Compound, Space group, System, Method, Remark, Result
sapphire (Al₂O₃), -, "interstitial Cu atom next to a Ca dopant on an Al site, charge +1, spin 1/2, about C1 symmetry, nucleus: O with 4 Al at 1.93 to 2.10 Å and 1 Cu at 2.02 Å, 2.02 Å from the atom with the most spin", DD-PBE0 on HSE06 geometries, -, isotropic ¹⁷O hyperfine constant A_iso -13.0 MHz; anisotropic part b of the ¹⁷O hyperfine interaction (A∥ = a_iso + 2b) -6.20 MHz; ¹⁷O quadrupole coupling constant 1.94 MHz; integrated spin magnetization in the atom's Voronoi volume 0.026 electrons
Ge, -, "Hg at a substitutional site, at the measured lattice, charge -1, spin 1/2, about Cs symmetry, nucleus: Hg with 4 Ge at 2.50 to 2.59 Å, part of the defect, 2.59 Å from the atom with the most spin", PBEsol on HSE06 geometries, probably depends on the cell's size; sensitive to the k-mesh, integrated spin magnetization in the atom's Voronoi volume 0.071 electrons
the reaction IrF6* + Zn* → IrF5* + ZnF* on Ir(111) precovered with 15.5 Zn per nm², -, 1.03 nm² cell, optB88-vdW//rev-vdW-DF2, "the same calculation in rev-vdW-DF2 missed its lab check on clean surfaces' barriers; the path may rise further; a lower minimum lies just before the saddle; only an estimate, as no saddle converged; further bonds break past the saddle; the top lies below the separated reactants or products", barrier height from the separately adsorbed reactants -0.18 eV
the gas-phase dissociation Mo(vtms)(CO)4 → Mo(vtms)(CO)3 + CO, -, vtms: vinyltrimethylsilane, r2SCAN-D4//ωB97X-D3(BJ), not checked against measurements; a structure keeps a stray imaginary mode, 0 K bond dissociation energy 1.39 eV
fluorite CeO₂, -, "O monovacancy next to a Sc dopant on a Ce site, charge +1, atom: O with 1 Sc at 2.25 Å and 3 Ce at 2.26 to 2.50 Å, 2.3 Å from the defect", r2SCAN ΔSCF, such values missed their lab check, "ΔBE(O 1s) vs. defect-free bulk -0.06 eV; O 1s BE shift due to initial-state effects, relative to the perfect lattice -0.09 eV; final-state contribution to the O 1s core-level shift relative to the perfect crystal 0.03 eV"
Cl segregated to the coincidence interface between Cu(111) and W(110), -, "one solute atom per 1.11 nm², matched at 10:8 surface cells, rotated by 5.3°, W strained by -0.3% and -2.3%", r²SCAN, "not checked against measurements; an idealized interface, with no sites tried inside the W", min E_seg vs. substitutional solute in bulk Cu (E_seg < 0: segregation favored) -0.20 eV
a-InGaO (In:Ga = 1:1), -, "In atom (with a share of the trapped electrons; neighbours O at 2.07, 2.17, 2.32 and 2.45 Å; nearest metal Ga at 2.96 Å; 1.64 Å from the defect) at an O vacancy (charge 0; the missing O was bonded to 3 In and 1 Ga; nearest metals In at 1.6 Å, In at 2.0 Å, Ga at 2.4 Å, In at 2.4 Å and In at 3.7 Å)", r²SCAN, a learned potential made the glass, excess s-electron population in the atomic sphere over that of the same atom in the absence of the defect 0.13
noncrystalline SiO₂ surface with 4.1 OH per 100 Å², -, "etch step (*O)SiF3 + HF(g) + iPrOH(g) → *OH + CH3(CH(CH3)(OH))(g) + SiF4(g) (HF breaking the last Si-O back bond, with iPrOH as the proton's relay; once the site has reacted with 2 HF), at the Si that starts bonded to F at 1.56, F at 1.57, F at 1.57 and O at 1.60 Å, whose 1.60 Å bond breaks, 1.45 nm² cell", RPBE//r2SCAN+rVV10, "not checked against measurements; one patch of a glass that a learned potential made; one site of one small amorphous model; the surface is metastable, as it has a lower form", pre-reaction coadsorption energy of the two molecules (negative values indicate binding) -0.40 eV; ΔE (separated reactants → separated products) -0.48 eV; ΔE (separated reactants → adsorbed products) -0.14 eV; desorption energy E_des of both gas-phase products -0.34 eV
vitreous InGaZnO₄, -, "one Ne atom, at one cell's bottleneck, in a ring of 2 Ga, 1 In, 2 Zn and 5 O atoms, centred 0.91 Å from the nearest atom of the undisturbed glass, closest contact Ne to Zn 2.15 Å, at the transition state", r2SCAN+rVV10, "a learned potential made the glass; bonds of the glass change; the top is approximate, as no saddle converged", highest harmonic eigenfrequency of the guest with the glass immobilised 370 cm^-1; 2nd highest harmonic frequency of the guest (host atoms fixed) 180 cm^-1
monoclinic HfO₂, P2₁/c, "Bi dopant on a Hf site, charge 0, spin 1/2, about C1 symmetry, nucleus: O with 2 Hf at 2.02 to 2.12 Å and 1 Bi at 2.12 Å, 2.12 Å from the atom with the most spin", PBEsol on HSE06 geometries, this charge is never the stable one, isotropic ¹⁷O hyperfine constant A_iso -32.1 MHz; anisotropic part b of the ¹⁷O hyperfine interaction (A∥ = a_iso + 2b) -17.3 MHz; ¹⁷O quadrupole coupling constant -3.10 MHz; integrated spin magnetization in the atom's Voronoi volume 0.105 electrons
Si(100)-(2×1) with the dangling bond of every dimer atom saturated by one F, -, "O atom (in C5H2F6O2; bonded to C, and to Si of the surface; accepting an H bond from O) of reacted hexafluoroacetylacetone (enol) (inserted into a surface Si-Si bond), coverage 0.85 per nm²", r2SCAN ΔSCF on r2SCAN+rVV10 geometries, not checked against measurements; other products may be lower, "core-level O 1s binding-energy shift relative to O bonded to C in gaseous Hhfac -0.43 eV; initial-state part of the O 1s shift (relative to O bonded to C in gaseous Hhfac) 1.27 eV; ΔE_FS, final-state contribution to the O 1s BE shift relative to O bonded to C in gaseous hfacH -1.70 eV"
the third transition state in the aqueous cleavage of the Ge-Ge bond of Ge(GeH3)(OH)2-GeH3 (a cluster model of germanium) by F⁻, -, "6 further explicit waters, etchant at 1 mol/L, associative path; at this point: H transfer", B3LYP-D4/C-PCM, -, Ge–Ge distance to the leaving group 4.092 Å; absolute value of the imaginary frequency 1417 cm^-1
3C-SiC(001) 2×1 covered by H, -, "neutral P atom on C's site, 1.52 nm² cell", r2SCAN+rVV10, this method missed its lab check; a carrier lies partly on the slab's underside, energy of the substituent in layer 2 relative to layer 8 (negative if favourable) -0.55 eV; segregation energy from the eighth atomic layer to the fourth atomic layer (between the dimer rows) (negative if favourable) -0.07 eV; segregation energy from the eighth atomic layer to the fourth atomic layer (under a dimer row) (negative if favourable) 0.46 eV; energy change on moving the substituent from the eighth atomic layer to the sixth (negative if favourable) 0.19 eV
amorphous phase of In-Ga-Zn-O with 1:2:1 cation stoichiometry, -, "O atom (bonded to 3 In and 1 Ga; to 2 In and 1 Ga without the defect; 3.45 Å from the defect) at an O vacancy (charge +2; the missing O was bonded to 2 In, 1 Ga and 1 Zn; nearest metals In at 2.3 Å, In at 2.5 Å, Ga at 2.5 Å, Zn at 2.5 Å and In at 3.3 Å)", HSE06 on r2SCAN geometries, such values missed their lab check; a learned potential made the glass, ¹⁷O NMR quadrupolar coupling parameter C_Q 2.82 MHz
β-Ga2O3, C2/m, "Zn on Ga's site next to interstitial Li, charge +1, spin 1/2, on the Ga site with 4 O at a mean 1.84 Å, about C1 symmetry, nucleus: Ga with 4 O at 1.82 to 1.89 Å, 3.24 Å from the atom with the most spin", DD-PBE0 on HSE06 geometries, the isotropic part lacks core polarization, Fermi contact term for ⁶⁹Ga -34.9 MHz; anisotropic part (A∥ − a_iso)/2 of the ⁶⁹Ga hyperfine interaction -0.49 MHz
amorphous In-Zn oxide (In:Zn = 1:2), -, "Zn atom (bonded to 4 O; 2.77 Å from the defect) at interstitial H (charge -1; as a hydroxyl; nearest metals Zn at 2.7 Å, In at 2.7 Å, Zn at 2.8 Å, Zn at 3.1 Å and Zn at 3.1 Å)", LAK on r2SCAN geometries, "such values missed their lab check; a learned potential made the glass; it may ionize in a larger cell; metals trap two of the electrons, and in HSE06 such forms are almost never as stable as charge +1; includes a lasting rearrangement of the glass", ⁶⁷Zn quadrupolar coupling constant C_Q -21.7 MHz
HfB2, P6/mmm, Ni migration by the interstitial mechanism, RPBE on r2SCAN geometries, not checked against measurements, "migration energy in the (001) plane 2.12 eV; migration barrier in all three dimensions 2.38 eV; true interstitial energy above the ground-state configuration on a host lattice site 1.96 eV; migration barrier for purely interstitial diffusion, without occupying a host lattice site 0.16 eV"
platinum cluster (n = 4) on a bare RuAl(110) substrate, -, "lowest form found, unreacted with the surface", r2SCAN+rVV10, "this method missed its lab check; a larger cell may hold a lower, longer shape; the program warned about an electronic state; the slab's magnetism may be an artefact", "E_b = [n E_adatom/slab − E_cluster/slab − (n − 1) E_slab]/n 0.15 eV; binding energy of one atom to the rest of the adsorbed cluster, relative to an isolated adatom (positive if bound) 0.08 eV; E_f/atom, referenced to the bulk metal 0.12 eV; average binding energy per atom of the supported cluster, free-atom reference (positive = bound) 5.99 eV; energy required to break up into separate 2- and 2-atom clusters on the surface 0.68 eV"
Ti₅Si₃, P6₃/mcm, Hf dopant on a Si site, optB86b-vdW on r2SCAN geometries, not checked against measurements, dissolution energy of Hf with elemental bulk Hf and Si as reference states 3.84 eV
bare (111)-oriented copper surface, -, "Co atom (in C11H10Co2O5; bonded to 4 C, and to 3 Cu of the surface) of the adsorbed product of the step CCTBA → CO* + C11H10Co2O5* (CCTBA dissociates at its Co-C bond), coverage 1.14 per nm²", RPBE ΔSCF on r2SCAN+rVV10 geometries, "its lab check passed, but had no case like this; its calibration, in a metal, may not carry over; the product may have lower forms; less sure for a transition metal in a compound", Co 2p3/2 core-level binding energy relative to E_F (calibrated against one experimental peak) 779.32 eV
parallel-plate capacitor of wurtzite-type Al₀.₆₇Sc₀.₃₃N(0001) with both Mo(110) plates grounded, -, "8 cation planes thick, ordered alloy with zigzag chains of the rarer cation, bcc Mo strained to fit the film, single domain, with Ti in place of the metal of the electrode's first plane at its top interface, polarized toward the top interface, at the interface that the polarization points away from", r2SCAN+rVV10, not checked against measurements; an interface reacted, "interplanar distance from the film's interfacial cation layer to the nearest electrode plane 2.54 Å; Δz_buckling (first electrode layer) 0.29 Å; net charge of the nearer electrode half by Bader partitioning, normalised to interface area 3.23 e/nm²; average net Bader charge of the outermost N in the film -2.02 e; height of the film's outermost N atom relative to its last cation plane 0.85 Å"
gaseous La(OH)(OEt)2, -, name: diethoxo(hydroxo)lanthanum, binary-encounter-Bethe (BEB) theory on Hartree-Fock orbitals with an ωB97M-V threshold, not checked against measurements, peak total electron-impact ionisation cross-section 21.7 Å²; incident electron energy at maximum ionization cross section 80 eV
bare (1̄11) surface of monoclinic ZrO₂, -, "surface Zr atom (bonded to 5 O, and to F of the adsorbate; 1.0 Å below the adsorbate-free surface's top heavy atom) beside the adsorbed product of the step WF5* → WF4* + F* (earlier: WF6 dissociates at its bond to F), coverage 0.75 per nm²", HSE06 ΔSCF on r2SCAN+rVV10 geometries, "its lab check passed, but had no case like this; its calibration, in a metal, may not carry over; the product may have lower forms; less sure for a transition metal in a compound", binding energy E_b of the zirconium 3d5/2 level with respect to the vacuum level of the surface without adsorbates (calibrated to one measured line) 187.28 eV
SnF4(001), -, "reaction Sn(OCH3)3* + F* → Sn vacancy + SnF(OCH3)3(g) at a top Sn atom (originally bonded to 6 F), 1.65 nm² cell", RPBE//r2SCAN+rVV10, not checked against measurements, etch product desorption energy 1.29 eV